DFT results

At the r2SCAN level, Fe2Co3Ge (P-3m1) shows a mean energy for a set of vacant lattice sites of 0.77 eV.
According to r2SCAN, Ca1 Li1 Sb1 (Pnma) has a volume per atom of 25 Å³/atom.
At the r2SCAN level, a (213̄1)-oriented Al3 Au2 Cu1 Er3 surface (P6̄2m) shows a surface energy of 1.4 J m⁻².
According to r2SCAN, a Heᵢ center in Mg5 Rh3 (I4/mmm) (remark: in a cell of 16 atoms) has a binding energy for single-He insertion of -2.52 eV and a volume change on inserting one He atom of 11.0 Å3.
According to r2SCAN, a (101)-oriented Al4 Mg1 Ni1 surface (Pmma) (spin-unpolarized) has a WF of 4.2 eV.
At the r²SCAN+rVV10 level, As1 Sc4 Te3 (Cmmm) shows a modulus of rigidity of 43 GPa and a Young's modulus (Y) of 107 GPa.
According to r²SCAN+rVV10, a Vac_Ag (q = 0) center in Ag2 Cu1 S4 Sn1 (I4̄2m) has a vacancy-induced change in total magnetic moment of 0.00 μ_B.
According to r2SCAN, Ag3 Pt12 Ta1 (P4/mmm) has a ΔEf of -0.2 eV per atom.